Computed values

Al₃CuRu (space group I4mm), [110]–[001] shear strain: +4.5%; PBEsol; reflectance at 589 nm: 49.17 %; index of refraction n for 589 nm light: 3.210; imaginary part of the refractive index at 589 nm: 2.745; index of refraction n for 193 nm light: 1.410; imaginary part of the refractive index at 193 nm: 2.542
ZrHf₂N₂ (space group R3m), P = 10 GPa; LAK; reflectance at 589 nm: 48.96 %; index of refraction n for 589 nm light: 2.706; imaginary part of the refractive index at 589 nm: 2.734; index of refraction n for 193 nm light: 2.366; imaginary part of the refractive index at 193 nm: 1.378
Ga₂CoHf₆ (space group P-62m), P = 4 GPa; r2SCAN; reflectance at 589 nm: 47.24 %; index of refraction n for 589 nm light: 3.254; imaginary part of the refractive index at 589 nm: 2.564; index of refraction n for 193 nm light: 1.617; imaginary part of the refractive index at 193 nm: 2.107
SnCr₂Nb₆ (space group Imm2), +3% biaxial (001) strain at constant perpendicular cell length; r2SCAN; reflectance at 589 nm: 59.03 %; index of refraction n for 589 nm light: 3.647; imaginary part of the refractive index at 589 nm: 3.743; index of refraction n for 193 nm light: 1.008; imaginary part of the refractive index at 193 nm: 2.655
Si5Ge6C (space group P3m1); MS2; reflectance at 589 nm: 36.41 %; index of refraction n for 589 nm light: 4.011; imaginary part of the refractive index at 589 nm: 0.346; index of refraction n for 193 nm light: 1.134; imaginary part of the refractive index at 193 nm: 2.842
PbCu₂Zr (space group P6₃/mmc); PBEsol; reflectance at 589 nm: 59.93 %; index of refraction n for 589 nm light: 4.714; imaginary part of the refractive index at 589 nm: 3.796; index of refraction n for 193 nm light: 1.349; imaginary part of the refractive index at 193 nm: 2.441
AlB2-type TiB2 (space group P6/mmm); r2SCAN; reflectance at 589 nm: 56.10 %; imaginary part of the refractive index at 589 nm: 3.407; index of refraction n for 193 nm light: 2.014; imaginary part of the refractive index at 193 nm: 1.893
Zn₃RhHf₂ (space group P4mm), fixed Hf₂RhAu₃ cell; r2SCAN; reflectance at 589 nm: 52.27 %; index of refraction n for 589 nm light: 3.424; imaginary part of the refractive index at 589 nm: 3.021; index of refraction n for 193 nm light: 1.250; imaginary part of the refractive index at 193 nm: 1.962
AgCaSb (space group Pnma), +1.5% (001) biaxial strain; PBEsol; reflectance at 589 nm: 48.55 %; index of refraction n for 589 nm light: 4.590; imaginary part of the refractive index at 589 nm: 2.106; index of refraction n for 193 nm light: 1.239; imaginary part of the refractive index at 193 nm: 1.774
Pd₄YCaSi₂P₂ (space group P4mm); r2SCAN; reflectance at 589 nm: 42.59 %; index of refraction n for 589 nm light: 2.439; index of refraction n for 193 nm light: 1.875; imaginary part of the refractive index at 193 nm: 1.636
In₄AuPd₇ (space group P-6m2), fixed Ni₇AuIn₄ cell; r2SCAN; reflectance at 589 nm: 67.98 %; index of refraction n for 589 nm light: 1.514; imaginary part of the refractive index at 589 nm: 3.549; index of refraction n for 193 nm light: 1.639; imaginary part of the refractive index at 193 nm: 1.397
Ni₆SnCo (space group P4/mmm); PBEsol; reflectance at 589 nm: 67.06 %; index of refraction n for 589 nm light: 2.249; imaginary part of the refractive index at 589 nm: 4.094; index of refraction n for 193 nm light: 1.310; imaginary part of the refractive index at 193 nm: 2.056
In₅C₃As (space group P6₃mc); r2SCAN; reflectance at 589 nm: 38.25 %; index of refraction n for 589 nm light: 3.787; imaginary part of the refractive index at 589 nm: 1.272; index of refraction n for 193 nm light: 1.516; imaginary part of the refractive index at 193 nm: 2.174
SnInAu₆ (space group Cmmm), [100]–[010] shear strain: +2.25%; r2SCAN-L; reflectance at 589 nm: 72.54 %; index of refraction n for 589 nm light: 1.760; imaginary part of the refractive index at 589 nm: 4.245; index of refraction n for 193 nm light: 1.174; imaginary part of the refractive index at 193 nm: 1.731
BTe (space group P-3m1), on the lattice of BSe; rev-vdW-DF2; reflectance at 589 nm: 33.88 %; index of refraction n for 589 nm light: 3.782; imaginary part of the refractive index at 589 nm: 0.120; index of refraction n for 193 nm light: 1.830; imaginary part of the refractive index at 193 nm: 2.761
AlInCu₂Se₄ (space group Aem2); PBEsol; reflectance at 589 nm: 26.95 %; index of refraction n for 589 nm light: 2.861; imaginary part of the refractive index at 589 nm: 0.871; index of refraction n for 193 nm light: 1.861; imaginary part of the refractive index at 193 nm: 2.244
Sn₂MgSrSe₄ (space group Cmmm), +3% (100) biaxial strain; PBEsol; reflectance at 589 nm: 52.76 %; index of refraction n for 193 nm light: 1.472; imaginary part of the refractive index at 193 nm: 1.915
6H-SiC (space group P63mc), +2.25% shear strain between [1-100] and [11-20]; HSE06+BSE; reflectance at 589 nm: 20.97 %; index of refraction n for 589 nm light: 2.689 [lab value: unstrained SiC (6H, P63mc): refractive index 2.7]
Ti4RuRh (space group P4/mmm); MS2; reflectance at 589 nm: 59.33 %; index of refraction n for 589 nm light: 4.118; imaginary part of the refractive index at 589 nm: 3.783; index of refraction n for 193 nm light: 0.985; imaginary part of the refractive index at 193 nm: 2.534
tetragonal InAgSe₂; PBEsol; reflectance at 589 nm: 32.31 %; index of refraction n for 589 nm light: 3.022; imaginary part of the refractive index at 589 nm: 1.297; index of refraction n for 193 nm light: 1.674; imaginary part of the refractive index at 193 nm: 1.952 [lab value: refractive index 2.62 (chalcopyrite, at 10600 nm)]
Co₃Ir₃Mo₂ (space group Pm); r2SCAN; reflectance at 589 nm: 65.41 %; index of refraction n for 589 nm light: 5.480; imaginary part of the refractive index at 589 nm: 4.623; index of refraction n for 193 nm light: 1.043; imaginary part of the refractive index at 193 nm: 2.526
LiBSe2 (space group I-42d), -0.5% uniaxial strain along [001]; HSE06+BSE; reflectance at 589 nm: 20.38 %; index of refraction n for 589 nm light: 2.646
Ga3Al3N4P2 (space group P3m1); r2SCAN; reflectance at 589 nm: 20.31 %; index of refraction n for 589 nm light: 2.640; imaginary part of the refractive index at 589 nm: 0.029; index of refraction n for 193 nm light: 2.453; imaginary part of the refractive index at 193 nm: 2.020
Cu₂AgI₄ (space group P-42m), P = 1 GPa; PBEsol; reflectance at 589 nm: 10.61 %; index of refraction n for 589 nm light: 1.955; imaginary part of the refractive index at 589 nm: 0.126; index of refraction n for 193 nm light: 2.437; imaginary part of the refractive index at 193 nm: 1.581